Calculated properties

Formula; Symmetry; System; Theory; Remark; Result
Mg2CdZn2O5; R3m; +1.5% uniaxial strain along [0001]; PBEsol; -; "harmonic average of the effective mass of holes over crystal directions 0.680 mₑ; elastic strain energy 1.486 meV per atom; tension-positive uniaxial stress 2.670 GPa"
K2BaSnO4; C2/m; +3.6% biaxial strain in the (100) plane, other dimensions held; PBEsol; -; "elastic strain energy 21.91 meV per atom; average in-plane normal stress (+ tensile, − compressive) 5.438 GPa"
ZrTiNi2Si4; Pm; +1.5% biaxial strain in the (010) plane; LDA; -; "DOS within ~0.2 eV of EF 0.338 states/eV per atom; elastic strain energy 4.444 meV per atom; average in-plane normal stress (+ tensile, − compressive) 3.647 GPa"
Mg3ZnO4; R-3m; -; SevenNet-l3i5+D3(BJ) (machine-learned potential); -; cell volume per atom 9.5 Å³/atom
ordered W0.5Mo0.5Se2; P-6m2; +2.4% biaxial strain in the (0001) plane, other dimensions held; PBE+D3(BJ); -; "harmonic average of the effective mass of holes over crystal directions 0.791 mₑ; elastic strain energy 15.31 meV per atom; average in-plane normal stress (+ tensile, − compressive) 5.041 GPa"
TaNb2N3; C2/m; -; PET-OMat-S (machine-learned potential); -; cell volume per atom 11.1 Å³/atom
La2RuAlO6; P4/mmm; at 6 GPa; PBE; -; "DOS within ~0.2 eV of EF 0.301 states/eV per atom; spin polarization P close to the Fermi level -18.37 %; max. atomic spin moment ms 0.432 μ_B"
ordered W0.375Mo0.625N; Cm; +2% biaxial strain in the (001) plane, other dimensions held; r2SCAN; -; "DOS within ~0.4 eV of EF 0.340 states/eV per atom; elastic strain energy 17.52 meV per atom; average in-plane normal stress (+ tensile, − compressive) 13.35 GPa"
Cd3CuSn2O8; Pm; -; PBEsol; -; "density ρ 7.347 g cm⁻³; mean nearest-neighbour (NN) spacing 2.105 angstrom; lattice constant a 5.573 angstrom; length of lattice vector b 3.145 angstrom; unit cell dimension c 9.886 angstrom; lattice angle β of the conventional cell 91.65 deg"
Cd2Mn2SeTe3; Cm; +3% biaxial strain in the (001) plane; PBEsol; -; total magnetic moment per atom 1.25 μ_B/atom
NbNiSi; F-43m; at 1.5 GPa; LDA; -; "lattice constant a 5.554 angstrom; density ρ 6.966 g cm⁻³; mean nearest-neighbour (NN) spacing 2.405 angstrom; distance from niobium to the closest atom in its first coordination shell 2.405 angstrom; longest Nb bond length in the first coordination shell 2.405 angstrom; ΔV/V -0.741 %"
Mn2RhPd; P4/mmm; -; PET-OMat-S (machine-learned potential); "not the ground state; without LO-TO splitting"; highest phonon wavenumber at q = 0 (without LO–TO splitting) 255 cm⁻¹